We ran LAK on r2SCAN geometries on an In atom (bonded to 6 O; 3.46 Å from the defect) at interstitial H (charge -1; as H on metal; nearest metals Zn at 1.7 Å, Zn at 1.7 Å, Zn at 2.4 Å, Zn at 2.5 Å and Zn at 3.0 Å) in a-InGaZnO4 (cooling rate 270 K/ps) (remark: such values missed their lab check, which had only other elements; a learned potential made the glass; usually not the lowest form at this charge) and found that its ¹¹⁵In quadrupolar coupling constant C_Q is -199 MHz.
When an In atom (bonded to 5 O at 2.03 to 2.27 Å) (the lower in coupling of 2 such) in amorphous In-Ga-Zn oxide (In:Ga:Zn = 1:4:1) (defect-free, quenched sample 2) is calculated with r2SCAN with semicore states (remark: such values missed their lab check, which had only other elements; a learned potential made the glass), the ¹¹⁵In quadrupolar coupling constant C_Q is -321 MHz.
We ran r²SCAN on an In atom (with a share of the trapped electrons; neighbours O at 2.13, 2.22, 2.26 and 2.29 Å; nearest metal In at 2.87 Å; 1.71 Å from the defect) at an O vacancy (charge 0; the missing O was bonded to 3 In; nearest metals In at 1.7 Å, In at 1.9 Å, In at 2.3 Å, In at 3.1 Å and Ga at 3.3 Å) in non-crystalline In–Ga–Zn oxide with [In]:[Ga]:[Zn] = 2:1:1 (remark: such values missed their lab check, which had only other elements; a learned potential made the glass) and found that its ¹¹⁵In quadrupolar coupling constant C_Q is -244 MHz and its EFG asymmetry parameter η is 0.40.